- Pt4Au5P in P-42m: r2SCAN magnetic moment per atom 0.00 μ_B/atom
- Lu$_3$FeCo$_2$C$_3$ in P4$_2$/mmc: r2SCAN B$_0$ 138 GPa
- SnIrS$_4$ in Pnma: r2SCAN+rVV10 E$_f$ -0.52 eV atom⁻¹
- KCuVOF$_5$ in Cc: r2SCAN+U E(lowest non-altermagnetic order) − E(lowest altermagnetic order) -0.5 meV per magnetic atom
- Sc2SbTe3 in C2/m: r2SCAN+rVV10 volumetric mass density 5.53 g/cm^3, E$_{hull}$ (compound itself excluded from the hull) 31 meV per atom, cohesive energy E$_c$ 4.29 eV atom⁻¹, N(E$_F$) 0.20 per eV per atom
- Co$_4$Sn$_5$ in C2/m: r2SCAN (remark: the magnetic order is undecided) largest atomic magnetic moment 2.01 μB, μ_0M_s 0.37 T, Fermi-level spin polarization magnitude 52 %, min(E$_{non}$-FM) − E$_{FM}$ 0.0 meV per magnetic atom
- Cr$_3$Ni$_3$Pd in P4/mmm: r2SCAN E$_f$ 0.00 eV atom⁻¹
- BaCd$_2$(AsO$_4$)$_2$ in R$\bar{3}$: r2SCAN magnetic moment per atom 0.00 μ_B/atom
- tetradymite Bi$_2$Te$_2$S: rev-vdW-DF2 magnetic moment per atom 0.00 μ_B/atom
- γ-dicalcium silicate in Pnma: diffusion Monte Carlo on cohesion (with LDA's fixed nodes) atomisation energy per atom calculated with diffusion QMC 6.15 eV atom⁻¹
- V4(BO4)(PO4) in F-43m: r2SCAN+U modulus of rigidity (G) 126 GPa, Young's modulus 315 GPa
- CrWO$_4$ in I4$_1$md: HSE06 magnetic moment per atom 0.67 μ_B/atom
- ordered Mg$_{0.125}$Hg$_{0.875}$Te in R3m: r2SCAN+rVV10 volume 34.6 Å^3/atom
- Fe$_2$Ga$_2$VO$_8$ in Cm: r2SCAN+U B$_0$ 168 GPa
- Ba$_3$Y$_2$P$_4$ in C2/c: r2SCAN E$_f$ -1.47 eV atom⁻¹
- Hf$_2$ZrTaGaSi in C2: r2SCAN magnetic moment per atom 0.00 μ_B/atom
- NbWMn₆ in #156: r2SCAN largest atomic magnetic moment 3.96 μB, μ_0M_s 0.00 T, Fermi-level spin polarization magnitude 0.00 %
- LuMnCo in Imma: r2SCAN volumetric mass density 9.88 g/cm^3, E$_{hull}$ (compound itself excluded from the hull) 36 meV per atom, cohesive energy E$_c$ 4.23 eV atom⁻¹, N(E$_F$) 0.70 per eV per atom
- MnFe$_3$In$_4$O$_{12}$ in P$\bar{6}$m2: r2SCAN+U volumetric mass density 6.16 g/cm^3, E$_{hull}$ (compound itself excluded from the hull) 12 meV per atom
- BaLa$_5$Ga$_3$ in P2$_1$/m: r2SCAN magnetic moment per atom 0.00 μ_B/atom
- Ag$_2$Fe$_2$ZrO$_5$ in P1: r2SCAN+U largest atomic magnetic moment 3.95 μB, μ_0M_s 0.03 T, Fermi-level spin polarization magnitude 56 %, min(E$_{non}$-FM) − E$_{FM}$ -61 meV per magnetic atom
- Ba₃YInSb₄ in #194: r2SCAN E$_f$ -0.90 eV atom⁻¹
- HfAsTe in Immm: r2SCAN magnetic moment per atom 0.00 μ_B/atom
- SrCaHf2O6 in Pmn21: r2SCAN volume 13.2 Å^3/atom